Q: What does DFT-PBEsol give for Ti substituting for Sc at the Σ3 (112)[1-10] symmetric tilt grain boundary in L12 Al3Sc (one solute atom per 1.64 nm²) (remark: not checked against measurements)?
A: The segregation energy at the most stable site, relative to a substitutional site in bulk Al3Sc (negative = favorable segregation) is -0.44 eV.